Relaxed structures from a DFT study of these cases:
- bis(ethylcyclopentadienyl)ruthenium adsorbed on a full inhibitor layer of (dimethylamino)dimethyl(3,3,3-trifluoropropyl)silane (bound by SiMe2(C2H4CF3)(NMe2) + H* → SiC5H10F3* + C2H7N; 2.1 per nm²) on amorphous SiO2 with 4.1 OH per nm²
- the reaction O-H* + Ru(EtCp)2 → O-Ru(EtCp)* + EtCpH (Ru(EtCp)2 = bis(ethylcyclopentadienyl)ruthenium) at a full inhibitor layer of (dimethylamino)dimethyl(3,3,3-trifluoropropyl)silane (bound by SiMe2(C2H4CF3)(NMe2) + H* → SiC5H10F3* + C2H7N; 2.1 per nm²) on amorphous SiO2 with 4.1 OH per nm²
- the reaction O-[C5H10F3Si]* + Ru(EtCp)2 → O-Ru(EtCp)* + [C5H10F3Si]EtCp (Ru(EtCp)2 = bis(ethylcyclopentadienyl)ruthenium) at a full inhibitor layer of (dimethylamino)dimethyl(3,3,3-trifluoropropyl)silane (bound by SiMe2(C2H4CF3)(NMe2) + H* → SiC5H10F3* + C2H7N; 2.1 per nm²) on amorphous SiO2 with 4.1 OH per nm²
- bis(ethylcyclopentadienyl)ruthenium adsorbed on a full inhibitor layer of (dimethylamino)dimethyl(3,3,3-trifluoropropyl)silane (bound by SiMe2(C2H4CF3)(NMe2) + H* → SiC5H10F3* + C2H7N; 2.1 per nm²), less one molecule per cell, on amorphous SiO2 with 4.1 OH per nm²
- the reaction O-H* + Ru(EtCp)2 → O-Ru(EtCp)* + EtCpH (Ru(EtCp)2 = bis(ethylcyclopentadienyl)ruthenium) at a full inhibitor layer of (dimethylamino)dimethyl(3,3,3-trifluoropropyl)silane (bound by SiMe2(C2H4CF3)(NMe2) + H* → SiC5H10F3* + C2H7N; 2.1 per nm²), less one molecule per cell, on amorphous SiO2 with 4.1 OH per nm²
- the reaction O-[C5H10F3Si]* + Ru(EtCp)2 → O-Ru(EtCp)* + [C5H10F3Si]EtCp (Ru(EtCp)2 = bis(ethylcyclopentadienyl)ruthenium) at a full inhibitor layer of (dimethylamino)dimethyl(3,3,3-trifluoropropyl)silane (bound by SiMe2(C2H4CF3)(NMe2) + H* → SiC5H10F3* + C2H7N; 2.1 per nm²), less one molecule per cell, on amorphous SiO2 with 4.1 OH per nm²

They can include metastable forms and reference structures, such as a clean host or a free molecule. Learned potentials proposed many of the starting structures, and made any amorphous part.

A slab (C15F9H39O60Si32), relaxed in r2SCAN+rVV10 with the first 34 atoms held:
155
Lattice="12.0481 0 0 -0.1842 12.0409 0 0 0 27.5" pbc="T T F"
H 6.495 8.504 6
H 1.397 2.37 6.221
H 5.891 4.253 6.189
H 11.44 11.547 6.235
O 0.269 11.591 6.618
O 0.771 2.226 6.933
O 8.161 3.645 7.092
H 10.633 4.226 7.212
Si 6.606 3.958 7.436
Si 6.571 8.685 7.449
Si 0.771 0.764 7.654
O 7.192 10.182 7.743
H 2.94 4.14 7.884
Si 9.444 3.98 8.027
O 5.941 2.668 8.148
O 7.549 7.546 8.092
O 5.076 8.57 8.086
O 2.237 0.405 8.21
O 6.488 5.182 8.481
O 9.145 0.083 8.704
O 11.695 0.874 8.784
O 9.067 5.368 8.81
O 3.884 10.753 8.875
O 9.703 2.679 8.951
Si 7.654 6.183 8.968
Si 7.948 10.878 9
Si 3.326 0.06 9.347
Si 10.2 1.178 9.301
Si 4.285 9.267 9.312
O 8.806 9.659 9.647
O 2.968 8.441 9.835
O 6.863 11.426 10.101
O 5.329 9.28 10.562
O 2.308 11.819 10.685
Si 3.022 4.302 9.331
O 3.044 5.898 9.46
O 4.478 1.159 9.661
Si 5.369 2.511 9.667
O 4.384 3.737 9.994
O 1.8 3.629 10.158
O 7.318 6.457 10.524
Si 2.858 7.022 10.574
O 6.557 2.627 10.785
O 10.336 1.075 10.902
Si 9.185 9.478 11.219
O 1.409 6.784 11.264
O 11.734 3.242 11.549
O 10.662 10.032 11.48
O 4.131 7.038 11.593
Si 1.302 3.319 11.671
O 9.008 7.967 11.743
Si 7.088 11.49 11.708
Si 10.485 2.306 11.942
O 9.067 3.151 11.864
Si 4.968 8.406 11.918
O 7.97 0.853 12.027
Si 7.598 2.416 12.012
Si 7.659 7.089 11.967
Si 2.003 0.302 12.131
O 8.146 10.345 12.11
O 1.983 1.935 12.197
O 0.3 11.862 12.322
O 6.409 7.984 12.511
O 1.658 4.583 12.657
Si 1.134 6.131 12.728
O 5.847 11.364 12.735
Si 11.427 10.628 12.771
O 3.992 9.277 12.855
O 7.93 5.967 13.076
O 11.655 6.196 13.283
O 0.311 9.399 13.253
O 2.72 11.612 13.262
O 10.771 1.79 13.433
O 7.068 2.762 13.497
H 9.31 3.889 13.596
O 1.911 7.167 13.726
O 10.369 11.226 13.865
Si 3.366 10.291 13.952
Si 1.14 8.495 14.313
H 7.909 10.278 14.324
Si 5.937 11.328 14.395
Si 10.287 0.684 14.515
O 9.302 4.251 14.493
Si 8.555 5.686 14.545
O 8.728 0.998 14.781
Si 7.367 1.899 14.878
Si 11.265 6.55 14.852
O 9.669 6.821 14.916
H 5.489 7.971 14.924
O 2.294 9.475 14.863
O 7.121 10.336 14.875
O 4.541 10.74 14.946
O 6.207 0.778 14.978
F 2.929 2.01 15.019
H 4.559 6.468 15.063
F 4.498 3.5 15.168
H 2.135 4.473 15.296
O 0.014 7.91 15.32
C 5.072 7.249 15.63
O 7.43 5.629 15.695
C 3.457 2.949 15.834
O 11.751 5.353 15.777
O 11.13 0.81 15.868
H 7.392 3.77 16.087
O 7.312 2.811 16.191
C 2.45 3.994 16.226
H 4.329 7.784 16.229
H 1.343 10.941 16.247
H 10.578 9.734 16.275
H 0.759 2.662 16.393
H 1.671 0.597 16.565
H 7.886 8.561 16.645
Si 6.446 6.565 16.671
H 2.989 4.739 16.816
F 3.967 2.296 16.897
C 1.251 3.435 16.992
H 9.255 10.643 17.015
C 1.147 11.697 17.009
C 10.312 10.374 17.118
Si 11.341 11.92 17.2
H 9.997 3.356 17.334
Si -0.021 4.774 17.301
C 7.471 7.916 17.422
H 5.298 4.555 17.501
F 2.212 9.093 17.83
H 1.584 2.973 17.925
H 9.679 4.989 17.923
H 1.564 6.577 17.895
C 10.398 4.163 17.951
C 5.796 5.401 17.985
H 8.298 7.516 18.013
H 10.414 9.782 18.028
H 3.091 11.554 17.965
H 6.866 8.551 18.075
C 2.037 11.424 18.223
C 0.671 6.142 18.35
H 4.017 6.601 18.422
H 6.636 4.974 18.544
H -0.048 6.956 18.469
C 11.135 0.821 18.752
H 10.084 1.117 18.784
C 1.904 10.029 18.758
H 11.741 1.723 18.851
C 4.838 6.103 18.948
H 10.456 3.816 18.984
H 2.005 0.062 19.052
F 0.643 9.756 19.172
F 3.445 4.221 19.319
H 0.944 5.786 19.346
H 5.348 6.87 19.535
H 11.329 0.189 19.622
F 2.714 9.81 19.811
C 4.197 5.166 19.935
F 5.101 4.513 20.686
F 3.375 5.821 20.779

A slab (C15F9H39O60Si32), relaxed in r2SCAN+rVV10 with the first 34 atoms held:
155
Lattice="12.0481 0 0 -0.1842 12.0409 0 0 0 27.5" pbc="T T F"
H 6.495 8.504 6
H 1.397 2.37 6.221
H 5.891 4.253 6.189
H 11.44 11.547 6.235
O 0.269 11.591 6.618
O 0.771 2.226 6.933
O 8.161 3.645 7.092
H 10.633 4.226 7.212
Si 6.606 3.958 7.436
Si 6.571 8.685 7.449
Si 0.771 0.764 7.654
O 7.192 10.182 7.743
H 2.94 4.14 7.884
Si 9.444 3.98 8.027
O 5.941 2.668 8.148
O 7.549 7.546 8.092
O 5.076 8.57 8.086
O 2.237 0.405 8.21
O 6.488 5.182 8.481
O 9.145 0.083 8.704
O 11.695 0.874 8.784
O 9.067 5.368 8.81
O 3.884 10.753 8.875
O 9.703 2.679 8.951
Si 7.654 6.183 8.968
Si 7.948 10.878 9
Si 3.326 0.06 9.347
Si 10.2 1.178 9.301
Si 4.285 9.267 9.312
O 8.806 9.659 9.647
O 2.968 8.441 9.835
O 6.863 11.426 10.101
O 5.329 9.28 10.562
O 2.308 11.819 10.685
Si 3.022 4.298 9.332
O 3.025 5.894 9.467
O 4.477 1.162 9.661
Si 5.37 2.512 9.666
O 4.388 3.743 9.992
O 1.806 3.605 10.153
O 7.317 6.457 10.522
Si 2.855 7.023 10.578
O 6.565 2.631 10.775
O 10.34 1.076 10.902
Si 9.185 9.48 11.221
O 1.41 6.799 11.281
O 11.739 3.243 11.549
O 10.654 10.04 11.494
O 4.134 7.035 11.588
Si 1.308 3.312 11.668
O 9.01 7.967 11.741
Si 7.082 11.488 11.707
Si 10.497 2.299 11.95
O 9.072 3.139 11.887
Si 4.969 8.403 11.921
O 7.97 0.848 12.015
Si 7.596 2.409 12.008
Si 7.663 7.086 11.964
Si 2.008 0.296 12.134
O 8.137 10.339 12.112
O 1.983 1.931 12.213
O 0.306 11.855 12.323
O 6.411 7.975 12.512
O 1.675 4.583 12.642
Si 1.148 6.13 12.741
O 5.839 11.365 12.73
Si 11.432 10.627 12.783
O 3.992 9.255 12.876
O 7.949 5.959 13.065
O 2.735 11.592 13.244
O 11.672 6.169 13.306
O 0.313 9.39 13.25
O 10.81 1.783 13.437
O 7.031 2.745 13.483
H 9.314 3.864 13.59
O 1.917 7.171 13.742
O 10.391 11.229 13.892
Si 3.362 10.282 13.965
H 7.84 10.16 14.192
Si 1.139 8.5 14.323
Si 5.939 11.299 14.39
Si 10.289 0.694 14.52
O 9.31 4.231 14.486
Si 8.57 5.67 14.534
F 3.886 2.38 14.629
O 8.726 1.02 14.725
O 7.12 10.279 14.822
Si 7.354 1.886 14.862
Si 11.279 6.532 14.872
O 9.683 6.798 14.919
O 2.279 9.489 14.891
O 6.236 0.733 15
H 1.773 3.733 14.969
O 4.541 10.73 14.95
H 5.598 8.061 15.059
H 4.579 6.617 15.181
O 0.011 7.907 15.324
F 2.291 1.19 15.502
C 3.081 2.273 15.707
O 7.435 5.612 15.67
O 11.766 5.352 15.823
C 5.163 7.341 15.755
O 11.06 0.829 15.917
C 2.274 3.522 15.915
H 7.409 3.763 16.051
H 2.994 4.327 16.09
O 7.27 2.812 16.166
H 4.477 7.899 16.399
H 11.736 9.973 16.543
H 8.773 10.733 16.648
Si 6.523 6.533 16.725
H 0.873 11.247 16.72
F 3.863 1.985 16.763
H 0.548 2.602 16.797
H 8.1 8.422 16.787
C 1.262 3.39 17.049
H 2.413 6.334 17.213
C 0.044 10.746 17.231
Si 0.334 4.984 17.317
Si 10.938 0.012 17.373
H 5.232 4.571 17.435
H 8.485 0.137 17.535
C 7.625 7.785 17.536
C 9.033 11.366 17.499
H 1.029 7.304 17.715
C 1.51 6.333 17.829
H 1.768 3.097 17.973
H 10.147 4.258 18.044
C 5.859 5.299 17.962
H 8.414 7.308 18.122
H 7.058 8.441 18.202
H 1.426 9.4 18.228
H 6.692 4.725 18.382
H 8.917 10.769 18.405
C 10.952 4.845 18.492
F 10.93 8.451 18.459
C 0.612 10.083 18.485
H 10.664 2.07 18.702
H 10.561 5.838 18.723
H 4.263 6.591 18.706
C 11.266 1.165 18.789
H 0.264 1.459 18.872
H 1.802 6.216 18.874
C 5.066 5.957 19.089
H 1.019 10.818 19.183
F 3.574 4.133 19.332
C 11.65 9.277 19.255
H 11.237 4.373 19.434
H 10.982 0.671 19.721
H 5.703 6.583 19.717
F 10.753 10.06 19.899
C 4.416 4.954 20.002
F 0.183 8.504 20.192
F 5.313 4.169 20.624
F 3.684 5.558 20.962

A slab (C29F9H57O60RuSi32), relaxed in r2SCAN+rVV10 with the first 34 atoms held:
188
Lattice="12.0481 0 0 -0.1842 12.0409 0 0 0 32.5" pbc="T T F"
H 6.495 8.504 6
H 1.397 2.37 6.221
H 5.891 4.253 6.189
H 11.44 11.547 6.236
O 0.269 11.591 6.618
O 0.771 2.226 6.933
O 8.161 3.645 7.092
H 10.633 4.226 7.212
Si 6.606 3.958 7.436
Si 6.571 8.685 7.449
Si 0.771 0.764 7.654
O 7.192 10.182 7.744
H 2.94 4.14 7.884
Si 9.444 3.98 8.027
O 5.941 2.668 8.148
O 7.549 7.546 8.092
O 5.076 8.57 8.086
O 2.237 0.405 8.21
O 6.488 5.182 8.481
O 9.145 0.083 8.704
O 11.695 0.874 8.784
O 9.067 5.368 8.81
O 3.884 10.753 8.875
O 9.703 2.679 8.951
Si 7.654 6.183 8.968
Si 7.948 10.878 9.001
Si 3.326 0.06 9.347
Si 10.2 1.178 9.301
Si 4.285 9.267 9.312
O 8.806 9.659 9.647
O 2.968 8.441 9.835
O 6.863 11.426 10.101
O 5.329 9.28 10.562
O 2.308 11.819 10.685
Si 3.003 4.29 9.327
O 2.951 5.88 9.504
O 4.472 1.167 9.662
Si 5.366 2.52 9.676
O 4.376 3.751 9.986
O 1.784 3.545 10.099
O 7.324 6.451 10.525
Si 2.815 7.034 10.593
O 6.527 2.634 10.825
O 10.313 1.073 10.904
Si 9.179 9.484 11.223
O 1.357 6.854 11.299
O 11.709 3.247 11.523
O 10.649 10.041 11.507
Si 1.277 3.304 11.617
O 4.108 7.032 11.59
O 9.005 7.973 11.744
Si 7.08 11.494 11.703
Si 10.456 2.319 11.932
O 9.044 3.155 11.853
Si 4.968 8.39 11.91
Si 7.672 7.071 11.971
Si 1.986 0.3 12.123
O 7.922 0.861 12.077
Si 7.575 2.435 12.06
O 8.148 10.36 12.112
O 1.944 1.933 12.198
O 0.282 11.873 12.315
O 1.662 4.602 12.545
O 6.403 7.95 12.509
Si 1.114 6.129 12.74
O 5.812 11.304 12.682
O 3.987 9.262 12.847
Si 11.419 10.643 12.791
O 7.994 5.951 13.066
O 0.327 9.421 13.248
O 2.698 11.598 13.253
O 10.756 1.815 13.427
O 11.684 6.087 13.422
O 7.123 2.815 13.561
O 1.898 7.165 13.74
H 9.275 3.838 13.766
F 3.929 2.92 13.899
Si 3.366 10.282 13.934
O 10.395 11.25 13.918
Si 1.136 8.507 14.31
H 7.931 10.33 14.334
Si 5.93 11.327 14.332
Si 10.303 0.726 14.54
O 9.302 4.285 14.62
Si 8.53 5.71 14.583
H 1.499 3.537 14.678
O 6.201 0.787 14.842
O 8.752 1.022 14.848
O 7.117 10.352 14.85
O 2.314 9.46 14.865
O 4.539 10.754 14.924
Si 7.362 1.925 14.955
Si 11.264 6.55 14.961
O 9.675 6.821 14.969
H 5.649 8.297 14.97
C 3.434 2.853 15.145
H 2.668 4.784 15.099
H 4.567 6.903 15.112
O -0.008 7.957 15.314
F 3.07 1.561 15.363
C 2.292 3.794 15.377
O 7.337 5.83 15.635
C 5.162 7.626 15.677
O 11.212 0.901 15.858
H 1.067 11.273 15.859
F 4.458 3.118 15.982
O 11.727 5.49 16.08
H 2.564 6.798 16.161
O 7.216 2.742 16.284
H 4.484 8.225 16.29
H 4.769 0.82 16.726
Si 6.479 6.784 16.667
H 7.848 8.811 16.662
C 1.769 3.742 16.808
H 1.128 2.869 16.926
H 0.502 10 16.904
H 9.763 10.354 16.932
C 0.821 11.048 16.9
C 2.077 6.716 17.131
Si 0.865 5.317 17.232
H 2.953 10.72 17.192
Si 11.583 0.113 17.282
H 9.551 2.094 17.289
H 1.61 7.673 17.359
C 7.628 8.05 17.414
H 2.593 3.641 17.522
H 8.332 4.556 17.472
H 4.88 5.135 17.486
H 6.407 11.099 17.613
C 5.188 0.806 17.715
H 8.575 7.609 17.733
C 9.924 11.105 17.713
C 2.113 11.2 17.702
H 2.57 0.208 17.831
H 10.032 4.54 17.801
H 9.006 11.696 17.797
H 2.853 6.543 17.877
C 5.705 5.669 17.971
Ru 7.06 1.836 18.135
C 9.082 2.623 18.107
C 9.077 4.132 18.152
C 6.01 11.938 18.17
H 6.413 4.895 18.28
H 7.185 8.561 18.274
H 11.56 2.332 18.407
C 12.015 1.364 18.6
H 1.043 1.506 18.702
C 5 1.782 18.722
H 4.369 2.655 18.656
H 10.084 10.569 18.652
H 4.454 7.183 18.949
C 0.188 5.312 18.962
F 1.999 9.24 19.035
H 11.657 6.221 19.138
C 2.058 10.592 19.074
H 11.619 4.456 19.233
C 5.193 6.418 19.2
C 8.868 2.132 19.4
C 6.549 0.244 19.521
H 11.647 1.018 19.568
C 8.818 4.439 19.604
H 1.039 5.336 19.648
H 7.931 6.355 19.576
F 3.499 4.822 19.69
H 6 6.928 19.733
H 9.178 1.16 19.758
C 5.835 1.436 19.844
F 3.148 10.907 19.803
F 0.979 10.989 19.788
H 9.635 6.37 19.863
H 8.053 11.046 19.89
C 8.718 5.829 20.127
C 4.552 5.506 20.208
H 5.97 9.672 20.232
C 8.688 3.286 20.291
C 7.198 11.454 20.436
F 5.411 4.573 20.673
H 5.904 1.987 20.769
C 6.372 10.307 21.025
H 7.781 0.035 21.243
H 8.476 3.203 21.35
F 4.085 6.178 21.276
C 8.47 5.94 21.623
H 5.524 10.687 21.597
H 6.982 9.687 21.685
H 7.533 5.458 21.905
H 8.418 6.986 21.931
H 9.275 5.466 22.188

A slab (C22F9H47O60RuSi32), relaxed in r2SCAN+rVV10 with the first 34 atoms held:
171
Lattice="12.0481 0 0 -0.1842 12.0409 0 0 0 32.5" pbc="T T F"
H 6.495 8.504 6
H 1.397 2.37 6.221
H 5.891 4.253 6.189
H 11.44 11.547 6.236
O 0.269 11.591 6.618
O 0.771 2.226 6.933
O 8.161 3.645 7.092
H 10.633 4.226 7.212
Si 6.606 3.958 7.436
Si 6.571 8.685 7.449
Si 0.771 0.764 7.654
O 7.192 10.182 7.744
H 2.94 4.14 7.884
Si 9.444 3.98 8.027
O 5.941 2.668 8.148
O 7.549 7.546 8.092
O 5.076 8.57 8.086
O 2.237 0.405 8.21
O 6.488 5.182 8.481
O 9.145 0.083 8.704
O 11.695 0.874 8.784
O 9.067 5.368 8.81
O 3.884 10.753 8.875
O 9.703 2.679 8.951
Si 7.654 6.183 8.968
Si 7.948 10.878 9.001
Si 3.326 0.06 9.347
Si 10.2 1.178 9.301
Si 4.285 9.267 9.312
O 8.806 9.659 9.647
O 2.968 8.441 9.835
O 6.863 11.426 10.101
O 5.329 9.28 10.562
O 2.308 11.819 10.685
Si 3.014 4.295 9.331
O 2.987 5.887 9.492
O 4.474 1.165 9.663
Si 5.371 2.516 9.676
O 4.384 3.748 9.989
O 1.798 3.575 10.13
O 7.309 6.462 10.52
Si 2.839 7.032 10.591
O 6.534 2.632 10.826
O 10.319 1.067 10.901
Si 9.189 9.468 11.215
O 1.393 6.84 11.304
O 11.72 3.244 11.529
O 10.678 9.998 11.454
Si 1.288 3.311 11.645
O 4.124 7.039 11.594
O 8.999 7.963 11.745
Si 7.091 11.48 11.705
Si 10.471 2.308 11.93
O 9.056 3.147 11.859
Si 4.964 8.406 11.922
Si 7.654 7.077 11.97
Si 1.996 0.3 12.127
O 7.934 0.852 12.061
Si 7.587 2.422 12.052
O 8.17 10.355 12.107
O 1.957 1.934 12.213
O 0.296 11.85 12.298
O 6.401 7.973 12.519
O 1.652 4.595 12.6
Si 1.129 6.138 12.747
Si 11.444 10.6 12.739
O 5.836 11.293 12.704
O 3.971 9.259 12.87
O 7.945 5.939 13.055
O 0.35 9.382 13.208
O 11.662 6.161 13.338
O 2.712 11.608 13.258
O 10.778 1.782 13.413
O 7.136 2.775 13.565
H 9.296 3.881 13.677
O 1.905 7.155 13.774
O 10.385 11.188 13.836
Si 3.349 10.288 13.959
F 3.88 3.084 14.175
Si 1.135 8.503 14.319
H 7.917 10.266 14.363
Si 5.934 11.302 14.357
Si 10.329 0.651 14.481
O 9.303 4.279 14.556
Si 8.521 5.699 14.558
O 8.777 0.938 14.798
H 1.415 3.62 14.805
O 6.221 0.765 14.882
Si 7.422 1.861 14.925
Si 11.234 6.573 14.883
O 9.645 6.844 14.907
O 2.269 9.498 14.894
O 7.104 10.31 14.879
O 4.536 10.743 14.94
H 5.434 8.088 15.091
H 4.445 6.642 15.327
O -0.024 7.956 15.311
F 2.932 1.564 15.399
C 3.293 2.869 15.364
H 2.527 4.801 15.475
C 2.133 3.788 15.606
O 7.359 5.771 15.644
O 11.256 0.763 15.786
C 5.047 7.396 15.843
O 11.695 5.434 15.904
O 7.391 2.663 16.301
F 4.256 3.024 16.304
H 10.412 9.849 16.43
H 4.392 7.974 16.5
Si 6.487 6.636 16.736
H 7.944 8.62 16.727
H 1.661 0.286 16.889
H 0.85 2.69 16.938
H 9.032 10.829 16.94
H 4.499 0.429 17.009
C 1.456 3.599 16.965
H 2.361 6.639 17.076
H 1.133 10.633 17.078
C 10.06 10.549 17.194
Si 11.338 0.011 17.269
Si 0.411 5.114 17.332
C 7.561 7.949 17.497
H 6.596 11.105 17.54
C 0.922 11.617 17.51
H 5.248 4.702 17.598
H 2.201 3.48 17.758
C 1.532 6.53 17.781
H 0.983 7.473 17.792
C 5.116 0.539 17.889
Ru 6.709 1.861 17.95
H 8.415 7.518 18.026
C 5.907 5.442 18.062
H 10.037 10.012 18.144
H 6.995 8.559 18.208
C 6.148 11.868 18.164
H 9.757 1.585 18.304
H 10.358 4.226 18.28
C 10.778 1.258 18.529
H 11.419 2.14 18.513
H 6.773 4.894 18.454
C 11.154 4.884 18.634
H 1.95 6.377 18.778
H 4.39 6.815 18.826
H 10.709 5.855 18.871
H 2.593 11.605 18.909
C 1.504 11.693 18.924
C 4.908 1.465 18.97
H 4.109 2.187 19.037
C 5.182 6.159 19.201
C 6.865 0.31 19.414
H 1.451 0.604 19.408
F 1.32 9.377 19.378
H 8.625 11.505 19.381
H 10.786 0.856 19.543
F 3.574 4.454 19.576
H 11.557 4.473 19.562
H 5.867 6.78 19.783
C 1.02 10.609 19.841
C 5.97 1.305 19.906
F 11.721 10.633 20.011
C 7.883 11.821 20.116
C 4.519 5.225 20.173
H 7.092 9.825 20.418
H 8.525 0.574 20.712
H 6.119 1.894 20.798
F 5.394 4.378 20.754
C 7.516 10.636 21.013
F 1.565 10.711 21.068
F 3.893 5.887 21.166
H 8.397 10.253 21.529
H 6.775 10.923 21.761

A slab (C29F9H57O60RuSi32), relaxed in r2SCAN+rVV10 with the first 34 atoms held:
188
Lattice="12.0481 0 0 -0.1842 12.0409 0 0 0 32.5" pbc="T T F"
H 6.495 8.504 6
H 1.397 2.37 6.221
H 5.891 4.253 6.189
H 11.44 11.547 6.236
O 0.269 11.591 6.618
O 0.771 2.226 6.933
O 8.161 3.645 7.092
H 10.633 4.226 7.212
Si 6.606 3.958 7.436
Si 6.571 8.685 7.449
Si 0.771 0.764 7.654
O 7.192 10.182 7.744
H 2.94 4.14 7.884
Si 9.444 3.98 8.027
O 5.941 2.668 8.148
O 7.549 7.546 8.092
O 5.076 8.57 8.086
O 2.237 0.405 8.21
O 6.488 5.182 8.481
O 9.145 0.083 8.704
O 11.695 0.874 8.784
O 9.067 5.368 8.81
O 3.884 10.753 8.875
O 9.703 2.679 8.951
Si 7.654 6.183 8.968
Si 7.948 10.878 9.001
Si 3.326 0.06 9.347
Si 10.2 1.178 9.301
Si 4.285 9.267 9.312
O 8.806 9.659 9.647
O 2.968 8.441 9.835
O 6.863 11.426 10.101
O 5.329 9.28 10.562
O 2.308 11.819 10.685
Si 3.005 4.3 9.335
O 2.967 5.89 9.514
O 4.475 1.166 9.665
Si 5.365 2.521 9.664
O 4.382 3.751 9.99
O 1.794 3.567 10.129
O 7.321 6.459 10.523
Si 2.817 7.037 10.615
O 6.576 2.648 10.76
O 10.368 1.089 10.904
Si 9.191 9.492 11.218
O 1.39 6.815 11.367
O 10.672 10.036 11.47
O 11.779 3.253 11.624
O 4.117 7.053 11.604
Si 1.354 3.318 11.672
O 9.013 7.982 11.736
Si 7.092 11.509 11.7
O 9.11 3.157 11.86
Si 4.97 8.411 11.924
O 7.984 0.872 12.007
Si 10.524 2.303 11.964
Si 7.63 2.439 11.975
Si 7.674 7.094 11.962
Si 2.013 0.3 12.131
O 8.145 10.36 12.109
O 2.022 1.927 12.195
O 0.316 11.851 12.344
O 6.411 7.971 12.514
O 1.814 4.586 12.598
O 5.83 11.408 12.701
Si 1.226 6.098 12.84
Si 11.442 10.606 12.771
O 4.024 9.29 12.888
O 7.985 5.976 13.061
O 0.314 9.372 13.258
O 2.744 11.634 13.261
O 7.085 2.81 13.45
O 10.781 1.765 13.459
H 9.352 3.915 13.597
O 11.853 5.964 13.601
H 5.291 5.279 13.784
O 2.002 7.204 13.768
O 10.36 11.205 13.844
Si 3.374 10.312 13.967
H 7.842 10.263 14.204
Si 1.168 8.501 14.338
Si 5.915 11.391 14.36
Si 10.259 0.645 14.51
O 9.325 4.261 14.5
Si 8.644 5.741 14.53
O 8.705 1.019 14.746
H 2.458 2.941 14.677
H 0.714 3.253 14.681
Si 7.364 1.936 14.821
C 4.898 5.067 14.782
H 3.858 5.395 14.8
O 7.119 10.424 14.821
O 6.169 0.859 14.908
H 4.92 3.984 14.917
O 9.775 6.845 14.866
O 2.289 9.531 14.881
O 4.537 10.809 14.95
H 5.703 8.183 15.013
Si 11.359 6.472 15.131
C 1.53 2.78 15.229
H 1.333 1.705 15.257
O 0.086 7.928 15.377
O 7.517 5.735 15.677
O 11.012 0.687 15.932
C 5.522 7.784 16.013
H 9.887 9.623 16.04
O 7.27 2.867 16.131
H 7.656 3.75 16.053
Si 5.909 5.974 16.055
H 2.125 5.782 16.152
H 10.373 3.246 16.315
O 11.651 5.506 16.329
H 4.47 7.963 16.257
H 8.634 10.785 16.49
H 3.734 0.909 16.611
H 0.592 10.224 16.563
H 4.614 2.428 16.668
H 6.128 8.378 16.7
C 9.57 10.325 16.813
H 1.192 11.814 16.939
Si 1.639 3.467 16.954
C 2.311 5.21 17.059
H 8.815 7.423 17.071
H 3.383 5.184 17.242
Si 10.802 11.648 17.212
C 4.034 1.726 17.273
C 0.523 11.027 17.302
C 10.657 3.346 17.351
H 11.397 8.128 17.446
F 5.955 0.386 17.728
H 9.337 9.757 17.713
H 5.171 4.399 17.848
C 5.783 5.303 17.819
F 3.228 10.192 17.807
C 0.009 3.141 17.872
H 1.829 5.752 17.875
F 1.923 8.466 17.854
H 0.115 2.047 18.019
C 2.835 2.371 17.967
C 9.401 7.253 17.957
H 6.788 4.969 18.095
C 10.751 7.671 18.18
C 4.996 1.152 18.285
H 8.678 3.402 18.341
H 2.252 1.568 18.428
C 9.754 3.482 18.402
Ru 10.69 5.497 18.358
C 2.233 9.619 18.501
H 4.281 6.691 18.594
C 1.025 10.51 18.649
H 9.385 0.706 18.732
C 10.397 0.306 18.836
H 3.203 2.975 18.803
C 5.273 6.311 18.849
H 5.93 7.181 18.927
F 5.634 2.127 18.978
C 8.995 6.58 19.142
F 4.375 0.382 19.207
C 11.899 3.834 19.213
H 0.272 9.914 19.172
H 11.016 1.064 19.313
H 8.036 6.126 19.332
H 1.309 11.33 19.313
C 11.158 7.31 19.492
H 10.145 11.495 19.522
C 10.525 3.767 19.581
F 2.736 9.255 19.701
H 1.853 4.333 19.781
H 0.077 7.493 19.937
C 10.059 6.631 20.11
C 0.926 3.998 20.245
C 5.159 5.729 20.231
F 4.287 4.701 20.286
H 1.451 1.887 20.41
H 10.124 3.864 20.578
F 6.343 5.249 20.69
H 0.634 4.799 20.932
C 1.179 2.723 21.056
F 4.743 6.644 21.128
C 9.946 6.25 21.548
H 0.285 2.436 21.614
H 9.192 5.467 21.663
H 1.995 2.867 21.767
H 10.895 5.846 21.911
H 8.584 7.863 22.056
H 10.285 8.259 22.31
C 9.543 7.463 22.391
H 9.449 7.189 23.442
